First-principles data

According to r2SCAN, La4O5(O2) in Iba2 has a formation energy from the elements of -3.32 eV per atom.
At the r2SCANh level, Ag32O16N15HS8 in P1 shows a formation energy from the elements of -0.04 eV per atom.
At the r2SCAN+rVV10 level, BaY₂Te₄ in Pnma shows a formation energy from the elements of -1.85 eV per atom.
According to r2SCAN, Sc₂Al₂Si₂C₅ in R3̄m has a formation energy from the elements of -0.40 eV per atom.
According to r2SCAN, V₅ReSi₂ in P4̄b2 has a formation energy from the elements of -0.44 eV per atom.
At the r2SCAN level, Mg₄BeGa₄ in C2/m shows a formation energy from the elements of -0.11 eV per atom.
At the r2SCAN+rVV10 level, Mg2HfTiN4 in C2/c shows a formation energy from the elements of -1.66 eV per atom.
According to r2SCAN, cubic antiperovskite Li₃SeF has a formation energy from the elements of -2.06 eV per atom.
According to r2SCAN+rVV10, Ba₂AgBiO₆ in Fm3̄m has a formation energy from the elements of -1.73 eV per atom.
At the r2SCAN level, Zr₅Pt₂In₄ in Pnma shows a formation energy from the elements of -0.72 eV per atom.
At the PBEsol level, Ba3ScRuAsO4 in P4/nmm shows a formation energy from the elements of -2.44 eV per atom.
At the r2SCAN level, Hg3Zn2Be5Te10 in I-42d shows a formation energy from the elements of -0.39 eV per atom.
At the r2SCANh level, half-Heusler HfPtGe in F4̄3m shows a formation energy from the elements of -1.15 eV per atom.
According to r2SCAN, CsRuIr2As3 in C2 has a formation energy from the elements of -0.51 eV per atom.
At the r2SCAN level, Cs₅Rb₁₀Cu₁₅SbO₄(AsO₄)₉ in Cm shows a formation energy from the elements of -1.37 eV per atom.
At the r2SCAN level, Ni₄O₃ in P2/m shows a formation energy from the elements of -0.84 eV per atom.